We ran harmonic transition-state theory on optB88-vdW//rev-vdW-DF2 on RuCl₄(ad) + SiH₃(ad) → RuCl₃(ad) + SiH₃Cl(ad) on RuSi(110) (CsCl prototype, Ru/Si termination) (remark: the same calculation in rev-vdW-DF2 missed its lab check on barriers; the saddle is only one stage's, and another may be higher; DFT didn't follow the whole path) and found that its log10 of the forward rate constant in s⁻¹ (200 °C, per site at unit coverages) is 6.6, its log10 of the forward rate constant in s⁻¹ (300 °C, per site at unit coverages) is 7.7, its log10 of the forward rate constant in s⁻¹ (400 °C, per site at unit coverages) is 8.4 and its log10 of the backward rate constant in s⁻¹ (300 °C, per site at unit coverages) is 5.0.

We ran harmonic transition-state theory on r2SCAN+rVV10//rev-vdW-DF2 on chlorine-assisted activation H₂* + Cl* → HCl* + H* on Mo(110) precovered with 8.9 Cl per nm² (1.12 nm² cell) (remark: the same calculation in rev-vdW-DF2 missed its lab check on clean surfaces' barriers; the barrier may be too high, as the path starts above the reactants' lowest state; the layer rearranges into a higher form than its reference, and a lower one may exist) and found that its log10 of the forward rate constant in s⁻¹ (200 °C, per site at unit coverages) is -2.6, its log10 of the forward rate constant in s⁻¹ (300 °C, per site at unit coverages) is -0.6 and its log10 of the forward rate constant in s⁻¹ (400 °C, per site at unit coverages) is 0.8.

When the elementary step SiF₂(CH₃)₂* + * → SiF(CH₃)₂* + F* on W(110) is calculated with harmonic transition-state theory on optB88-vdW//rev-vdW-DF2 (remark: the same calculation in rev-vdW-DF2 missed its lab check on barriers; DFT didn't follow the whole path), the log10 of the forward rate constant in s⁻¹ (200 °C) is 8.1, the log10 of the forward rate constant in s⁻¹ (300 °C) is 8.8, the log10 of the forward rate constant in s⁻¹ (400 °C) is 9.3, the log10 of the backward rate constant in s⁻¹ (300 °C, per site at unit coverages) is 6.3 and the log10 of the reaction probability per collision from the gas (300 °C) is -2.9.

We ran harmonic transition-state theory on RPBE//rev-vdW-DF2 on Al–Cl bond cleavage in adsorbed Al(N(CH₃)₂)Cl to give adsorbed Al(N(CH₃)₂) and Cl on Al/Co-terminated CoAl(110) and found that its log10 of the forward rate constant in s⁻¹ (200 °C) is 9.3, its log10 of the forward rate constant in s⁻¹ (300 °C) is 10.0, its log10 of the forward rate constant in s⁻¹ (400 °C) is 10.5 and its log10 of the backward rate constant in s⁻¹ (300 °C, per site at unit coverages) is 8.7.

We ran harmonic transition-state theory on RPBE//rev-vdW-DF2 on the breakup of surface-bound SiH₂Cl into surface-bound SiH₂ and Cl fragments on (021)-oriented, Si-terminated C49 TiSi₂ (crystal axes chosen so that a < c < b) and found that its log10 of the forward rate constant in s⁻¹ (200 °C) is 3.8, its log10 of the forward rate constant in s⁻¹ (300 °C) is 5.3, its log10 of the forward rate constant in s⁻¹ (400 °C) is 6.3 and its log10 of the backward rate constant in s⁻¹ (300 °C, per site at unit coverages) is 4.6.

When the reaction TaH3(cyclo[CCHCHCHCH])(Cp)* → TaH3(Cp)* + cyclo[CCHCHCHCH]* on Si-terminated TaSi2(10-12) is calculated with harmonic transition-state theory on rev-vdW-DF2 (remark: this method missed its lab check on barriers; the barrier may be too low, as DFT didn't follow the whole path), the log10 of the forward rate constant in s⁻¹ (200 °C) is 6.5, the log10 of the forward rate constant in s⁻¹ (300 °C) is 7.7 and the log10 of the forward rate constant in s⁻¹ (400 °C) is 8.5.

We ran harmonic transition-state theory on rev-vdW-DF2 on the reaction Al(C2H5)(Cp)* → Al(C2H5)* + (Cp)* on Al-terminated Al3Ta(110) (remark: this method missed its lab check on barriers; the saddle has no imaginary mode on a rigid slab) and found that its log10 of the forward rate constant in s⁻¹ (200 °C) is 9.6, its log10 of the forward rate constant in s⁻¹ (300 °C) is 10.1, its log10 of the forward rate constant in s⁻¹ (400 °C) is 10.5 and its log10 of the backward rate constant in s⁻¹ (300 °C, per site at unit coverages) is 10.3.

When the reaction Ru(cod)(CO)3* → Ru(cod)(CO)2* + CO* on Ru(0001) (cod: 1,5-cyclooctadiene) is calculated with harmonic transition-state theory on RPBE//rev-vdW-DF2 (remark: a ligand is bound by another atom than usual; the saddle is mainly another motion than the bond's breaking), the log10 of the forward rate constant in s⁻¹ (200 °C) is 13.0, the log10 of the forward rate constant in s⁻¹ (300 °C) is 13.1 and the log10 of the forward rate constant in s⁻¹ (400 °C) is 13.1.

We ran harmonic transition-state theory on rev-vdW-DF2 on the reaction AlH(acac)* → Al(acac)* + H* on Al/Sc-terminated Al3Sc(111) (acac: acetylacetonate) (remark: this method missed its lab check on barriers) and found that its log10 of the forward rate constant in s⁻¹ (200 °C) is 8.9, its log10 of the forward rate constant in s⁻¹ (300 °C) is 9.5, its log10 of the forward rate constant in s⁻¹ (400 °C) is 9.9 and its log10 of the backward rate constant in s⁻¹ (300 °C, per site at unit coverages) is 9.4.

We ran harmonic transition-state theory on rev-vdW-DF2 on the reaction CH3C(O)CHCHCHC* → CH2C(O)CHCHCHC* + H* on Rh(211) (remark: this method missed its lab check on barriers) and found that its log10 of the forward rate constant in s⁻¹ (200 °C) is 7.0, its log10 of the forward rate constant in s⁻¹ (300 °C) is 8.0, its log10 of the forward rate constant in s⁻¹ (400 °C) is 8.7 and its log10 of the backward rate constant in s⁻¹ (300 °C, per site at unit coverages) is 7.5.

When the Ru(PF₃)* → Ru* + PF₃* step on aluminum-terminated RuAl(100) is calculated with harmonic transition-state theory on r2SCAN+rVV10//rev-vdW-DF2 (remark: the same calculation in rev-vdW-DF2 missed its lab check on barriers), the log10 of the forward rate constant in s⁻¹ (200 °C) is -4.3, the log10 of the forward rate constant in s⁻¹ (300 °C) is -1.2 and the log10 of the forward rate constant in s⁻¹ (400 °C) is 1.0.

When the reaction PtF6* + SiH3* → PtF5* + SiH3F* on Si-terminated PtSi(011) (axes b < a < c) is calculated with harmonic transition-state theory on optB88-vdW//rev-vdW-DF2 (remark: the same calculation in rev-vdW-DF2 missed its lab check on barriers; no saddle, as the path falls straight to the products; further bonds break past the saddle), the log10 of the forward rate constant in s⁻¹ (200 °C, per site at unit coverages) is 7.1, the log10 of the forward rate constant in s⁻¹ (300 °C, per site at unit coverages) is 8.0, the log10 of the forward rate constant in s⁻¹ (400 °C, per site at unit coverages) is 8.5 and the log10 of the backward rate constant in s⁻¹ (300 °C, per site at unit coverages) is -3.9.

We ran harmonic transition-state theory on rev-vdW-DF2 on the reaction CH2NH* → CH2* + NH* on Si-terminated tetragonal MoSi2(112) (remark: this method missed its lab check on barriers; the surface itself rearranges) and found that its log10 of the forward rate constant in s⁻¹ (200 °C) is -0.5, its log10 of the forward rate constant in s⁻¹ (300 °C) is 1.9, its log10 of the forward rate constant in s⁻¹ (400 °C) is 3.7, its log10 of the backward rate constant in s⁻¹ (300 °C, per site at unit coverages) is -3.9 and its log10 of the reaction probability per collision from the gas (300 °C) is -0.8.

We ran harmonic transition-state theory on optB88-vdW//rev-vdW-DF2 on cyclo[CCCH₂CH₂CCHCH₂CH₂]_ad + O_ad → cyclo[CCCH₂CH₂CCCH₂CH₂]_ad + OH_ad on the (211) surface of Ir (remark: the same calculation in rev-vdW-DF2 missed its lab check on barriers; a much lower path may exist) and found that its log10 of the forward rate constant in s⁻¹ (200 °C, per site at unit coverages) is -9.1, its log10 of the forward rate constant in s⁻¹ (300 °C, per site at unit coverages) is -5.2, its log10 of the forward rate constant in s⁻¹ (400 °C, per site at unit coverages) is -2.5 and its log10 of the backward rate constant in s⁻¹ (300 °C, per site at unit coverages) is -1.4.

When splitting of chemisorbed or physisorbed CH₃NH₂ into CH₃* + NH₂* on aluminum-terminated θ-CuAl₂(001) is calculated with harmonic transition-state theory on RPBE//rev-vdW-DF2, the log10 of the forward rate constant in s⁻¹ (200 °C) is -6.7, the log10 of the forward rate constant in s⁻¹ (300 °C) is -3.2, the log10 of the forward rate constant in s⁻¹ (400 °C) is -0.7, the log10 of the backward rate constant in s⁻¹ (300 °C, per site at unit coverages) is -13.0 and the log10 of the reaction probability per collision from the gas (300 °C) is -14.9.

When the surface reaction HfCl₄(ads) + H(ads) → HfCl₃(ads) + HCl(ads) on Hf/N-terminated HfN(100) is calculated with harmonic transition-state theory on r2SCAN+rVV10//rev-vdW-DF2 (remark: the same calculation in rev-vdW-DF2 missed its lab check on barriers; the program warned about an electronic state; freeing the products takes more than this barrier; probably too high; only an estimate, as no saddle converged; a reactant or product has no intact minimum), the log10 of the forward rate constant in s⁻¹ (200 °C, per site at unit coverages) is -19.5, the log10 of the forward rate constant in s⁻¹ (300 °C, per site at unit coverages) is -13.5 and the log10 of the forward rate constant in s⁻¹ (400 °C, per site at unit coverages) is -9.2.

We ran harmonic transition-state theory on rev-vdW-DF2 on the reaction SiH2N(C(CH3)(NCH(CH3)2))(CH(CH3)2)* → SiHN(C(CH3)(NCH(CH3)2))(CH(CH3)2)* + H* on Ni/Si-terminated NiSi(111) (remark: this method missed its lab check on barriers; the surface itself rearranges) and found that its log10 of the forward rate constant in s⁻¹ (200 °C) is 10.9, its log10 of the forward rate constant in s⁻¹ (300 °C) is 11.1, its log10 of the forward rate constant in s⁻¹ (400 °C) is 11.3 and its log10 of the backward rate constant in s⁻¹ (300 °C, per site at unit coverages) is 6.6.

We ran harmonic transition-state theory on optB88-vdW//rev-vdW-DF2 on the reaction Ni(acac)2* → Ni(acac)* + acac* on Al/Ni-terminated NiAl(110) (acac: acetylacetonate) (remark: the same calculation in rev-vdW-DF2 missed its lab check on barriers; no saddle was found on the path) and found that its log10 of the forward rate constant in s⁻¹ (200 °C) is 11.0, its log10 of the forward rate constant in s⁻¹ (300 °C) is 11.5, its log10 of the forward rate constant in s⁻¹ (400 °C) is 11.9, its log10 of the backward rate constant in s⁻¹ (300 °C, per site at unit coverages) is 5.5 and its log10 of the reaction probability per collision from the gas (300 °C) is 0.0.

When the reaction CH2CN* → CH2* + CN* on Ni-terminated δ-Ni2Si(100) (axes b < a < c) is calculated with harmonic transition-state theory on RPBE//rev-vdW-DF2, the log10 of the forward rate constant in s⁻¹ (200 °C) is 0.0, the log10 of the forward rate constant in s⁻¹ (300 °C) is 2.2, the log10 of the forward rate constant in s⁻¹ (400 °C) is 3.7 and the log10 of the backward rate constant in s⁻¹ (300 °C, per site at unit coverages) is 5.9.

When AlH(Me-amd)* → AlH* + Me-amd* on RhAl(110) (Al/Rh termination) (Me-amd: N,N'-dimethylacetamidinate) is calculated with harmonic transition-state theory on r2SCAN+rVV10//rev-vdW-DF2 (remark: the same calculation in rev-vdW-DF2 missed its lab check on barriers; a much lower path may exist; DFT didn't follow the whole path), the log10 of the forward rate constant in s⁻¹ (200 °C) is -13.4, the log10 of the forward rate constant in s⁻¹ (300 °C) is -9.3, the log10 of the forward rate constant in s⁻¹ (400 °C) is -6.4 and the log10 of the backward rate constant in s⁻¹ (300 °C, per site at unit coverages) is 1.8.

When CH₂N* dissociation to HCN* and H* on the Mo/N termination of β-Mo₂N(001) is calculated with harmonic transition-state theory on rev-vdW-DF2 (remark: this method missed its lab check on barriers), the log10 of the forward rate constant in s⁻¹ (200 °C) is 9.8, the log10 of the forward rate constant in s⁻¹ (300 °C) is 10.4, the log10 of the forward rate constant in s⁻¹ (400 °C) is 10.8 and the log10 of the backward rate constant in s⁻¹ (300 °C, per site at unit coverages) is 8.4.

We ran harmonic transition-state theory on r2SCAN+rVV10//rev-vdW-DF2 on the elementary step SiCl* → Cl* + Si* on the Si-terminated Mo₃Si(110) slab (remark: the same calculation in rev-vdW-DF2 missed its lab check on barriers) and found that its log10 of the forward rate constant in s⁻¹ (200 °C) is 8.7, its log10 of the forward rate constant in s⁻¹ (300 °C) is 9.3, its log10 of the forward rate constant in s⁻¹ (400 °C) is 9.8 and its log10 of the backward rate constant in s⁻¹ (300 °C, per site at unit coverages) is 8.6.

When the HF(a) → F(a) + H(a) dissociation step on the Cu(111) facet is calculated with harmonic transition-state theory on rev-vdW-DF2 (remark: this method missed its lab check on barriers), the log10 of the forward rate constant in s⁻¹ (200 °C) is 3.9, the log10 of the forward rate constant in s⁻¹ (300 °C) is 5.2, the log10 of the forward rate constant in s⁻¹ (400 °C) is 6.2, the log10 of the backward rate constant in s⁻¹ (300 °C, per site at unit coverages) is 4.8 and the log10 of the reaction probability per collision from the gas (300 °C) is -6.8.

When CH₃CH₂CH₂_ad → CH₃CHCH₂_ad + H_ad on IrSi (011) (Si-terminated, axes b < a < c) is calculated with harmonic transition-state theory on optB88-vdW//rev-vdW-DF2 (remark: the same calculation in rev-vdW-DF2 missed its lab check on barriers), the log10 of the forward rate constant in s⁻¹ (200 °C) is 2.5, the log10 of the forward rate constant in s⁻¹ (300 °C) is 4.4, the log10 of the forward rate constant in s⁻¹ (400 °C) is 5.7 and the log10 of the backward rate constant in s⁻¹ (300 °C, per site at unit coverages) is 8.7.